Simulation summary

apatite Ca5(PO4)3F
functional: DFT (r2SCAN)
shallow-donor binding energy in the hydrogenic effective-mass approximation: 133.26 meV
effective Bohr radius of a hydrogenic donor: 6.0 Å
ε_static (point-charge screening): 9.8

Zn2InGa2As3Te2 in Imm2
functional: r²SCAN+rVV10
shallow-donor binding energy in the hydrogenic effective-mass approximation: 5.1 meV
effective Bohr radius of a hydrogenic donor: 108.9 Å
ε_static (point-charge screening): 12.9

Sr5Sn2As6 in Pbam, #55
functional: r²SCAN+rVV10
shallow-donor binding energy in the hydrogenic effective-mass approximation: 7.2 meV
effective Bohr radius of a hydrogenic donor: 58.2 Å
ε_static (point-charge screening): 17.0

Ca3GeSe3S in R3m, #160
functional: r²SCAN+rVV10
shallow-donor binding energy in the hydrogenic effective-mass approximation: 13.2 meV
effective Bohr radius of a hydrogenic donor: 35.1 Å
ε_static (point-charge screening): 15.3

ZnBe3Te4 in P-43m, #215
functional: DFT (r2SCAN)
shallow-donor binding energy in the hydrogenic effective-mass approximation: 57.1 meV
effective Bohr radius of a hydrogenic donor: 14.3 Å
ε_static (point-charge screening): 8.8

CsRb3InHf2ZrSbO12 in P1, #1
functional: DFT (r2SCAN)
shallow-donor binding energy in the hydrogenic effective-mass approximation: 97.3 meV
effective Bohr radius of a hydrogenic donor: 7.0 Å
ε_static (point-charge screening): 11.2

Pb2YSbO6 in P2/c, #13
functional: DFT (r2SCAN)
shallow-donor binding energy in the hydrogenic effective-mass approximation: 2.7 meV
effective Bohr radius of a hydrogenic donor: 48.6 Å
ε_static (point-charge screening): 55.9

Lu2O2Te in Amm2, #38
functional: DFT (PBEsol)
shallow-donor binding energy in the hydrogenic effective-mass approximation: 121.1 meV
effective Bohr radius of a hydrogenic donor: 3.8 Å
ε_static (point-charge screening): 15.8

ScIn2GaO6 in Pna21
functional: DFT (r2SCAN)
shallow-donor binding energy in the hydrogenic effective-mass approximation: 22.2 meV
effective Bohr radius of a hydrogenic donor: 20.8 Å
ε_static (point-charge screening): 15.5

BaZnO2 in P3_121, #152
functional: DFT (r2SCAN)
shallow-donor binding energy in the hydrogenic effective-mass approximation: 40.77 meV
effective Bohr radius of a hydrogenic donor: 13.0 Å
ε_static (point-charge screening): 13.6

Y2Se3 in Immm, #71
functional: r²SCAN+rVV10
shallow-donor binding energy in the hydrogenic effective-mass approximation: 40.8 meV
effective Bohr radius of a hydrogenic donor: 12.0 Å
ε_static (point-charge screening): 14.4

Ca2CdS3 in P-3m1, #164
functional: r²SCAN+rVV10
shallow-donor binding energy in the hydrogenic effective-mass approximation: 60.6 meV
effective Bohr radius of a hydrogenic donor: 8.5 Å
ε_static (point-charge screening): 14.0

Tl2ZnTe2 in Ibam, #72
functional: r²SCAN+rVV10
shallow-donor binding energy in the hydrogenic effective-mass approximation: 7.3 meV
effective Bohr radius of a hydrogenic donor: 39.0 Å
ε_static (point-charge screening): 25.0

GaSi3C3N in R3m, #160
functional: DFT (r2SCAN)
shallow-donor binding energy in the hydrogenic effective-mass approximation: 49.7 meV
effective Bohr radius of a hydrogenic donor: 14.5 Å
ε_static (point-charge screening): 9.9

LiBiSe2 in R-3m, #166
functional: DFT (r2SCAN)
shallow-donor binding energy in the hydrogenic effective-mass approximation: 0.4 meV
effective Bohr radius of a hydrogenic donor: 179.8 Å
ε_static (point-charge screening): 117.7

In3AsSe3 in Pmm2, #25
functional: r²SCAN+rVV10
shallow-donor binding energy in the hydrogenic effective-mass approximation: 10.6 meV
effective Bohr radius of a hydrogenic donor: 54.9 Å
ε_static (point-charge screening): 12.4

Ga5SbAs4 in I-4, #82
functional: DFT (r2SCAN)
shallow-donor binding energy in the hydrogenic effective-mass approximation: 2.9 meV
effective Bohr radius of a hydrogenic donor: 169.6 Å
ε_static (point-charge screening): 14.4

SrSiN2 in C2/c, #15
functional: DFT (r2SCAN)
shallow-donor binding energy in the hydrogenic effective-mass approximation: 64.45 meV
effective Bohr radius of a hydrogenic donor: 8.6 Å
ε_static (point-charge screening): 13.1

AgZn3GaS5 in P1
functional: DFT (r2SCAN)
shallow-donor binding energy in the hydrogenic effective-mass approximation: 38.6 meV
effective Bohr radius of a hydrogenic donor: 21.5 Å
ε_static (point-charge screening): 8.7

HfGe4O10 in C2/m, #12
functional: DFT (PBEsol)
shallow-donor binding energy in the hydrogenic effective-mass approximation: 28.8 meV
effective Bohr radius of a hydrogenic donor: 16.4 Å
ε_static (point-charge screening): 15.1

Cu2InAlSe3S in P1, #1
functional: DFT (r2SCAN)
shallow-donor binding energy in the hydrogenic effective-mass approximation: 16.4 meV
effective Bohr radius of a hydrogenic donor: 41.6 Å
ε_static (point-charge screening): 10.5

NaSrAs in P-62m, #189
functional: DFT (r2SCAN)
shallow-donor binding energy in the hydrogenic effective-mass approximation: 9.4 meV
effective Bohr radius of a hydrogenic donor: 48.2 Å
ε_static (point-charge screening): 15.9

α-ZnAl2S4
functional: r²SCAN+rVV10
shallow-donor binding energy in the hydrogenic effective-mass approximation: 62.2 meV
effective Bohr radius of a hydrogenic donor: 11.1 Å
ε_static (point-charge screening): 10.4

CdZnIn4Se4S4 in F-43m, #216
functional: DFT (r2SCAN)
shallow-donor binding energy in the hydrogenic effective-mass approximation: 7.9 meV
effective Bohr radius of a hydrogenic donor: 65.8 Å
ε_static (point-charge screening): 13.8

Mg8Ta3NbN12 in P1, #1
functional: DFT (r2SCAN)
shallow-donor binding energy in the hydrogenic effective-mass approximation: 6.3 meV
effective Bohr radius of a hydrogenic donor: 29.8 Å
ε_static (point-charge screening): 38.4

TlSbO4 in P2/c, #13
functional: DFT (r2SCAN)
shallow-donor binding energy in the hydrogenic effective-mass approximation: 14.05 meV
effective Bohr radius of a hydrogenic donor: 33.9 Å
ε_static (point-charge screening): 15.0

HgCd6Te7 in R3, #146
functional: r²SCAN+rVV10
shallow-donor binding energy in the hydrogenic effective-mass approximation: 7.8 meV
effective Bohr radius of a hydrogenic donor: 78.8 Å
ε_static (point-charge screening): 11.7

zinc blende CdS in F-43m, #216
functional: DFT (r2SCAN)
shallow-donor binding energy in the hydrogenic effective-mass approximation: 27.8 meV
effective Bohr radius of a hydrogenic donor: 28.4 Å
ε_static (point-charge screening): 9.1

MgGa2GeP4 in I-4
functional: r²SCAN+rVV10
shallow-donor binding energy in the hydrogenic effective-mass approximation: 22.9 meV
effective Bohr radius of a hydrogenic donor: 27.5 Å
ε_static (point-charge screening): 11.3

BaNb2MoO6 in Cmcm, #63
functional: DFT (r2SCAN)
shallow-donor binding energy in the hydrogenic effective-mass approximation: 119.7 meV
effective Bohr radius of a hydrogenic donor: 5.4 Å
ε_static (point-charge screening): 11.3

CdSnF4 in C2/c, #15
functional: DFT (PBEsol)
shallow-donor binding energy in the hydrogenic effective-mass approximation: 30.7 meV
effective Bohr radius of a hydrogenic donor: 11.1 Å
ε_static (point-charge screening): 22.0

GaAlSb2 in Pmn2_1, #31
functional: r²SCAN+rVV10
shallow-donor binding energy in the hydrogenic effective-mass approximation: 16.0 meV
effective Bohr radius of a hydrogenic donor: 32.2 Å
ε_static (point-charge screening): 13.5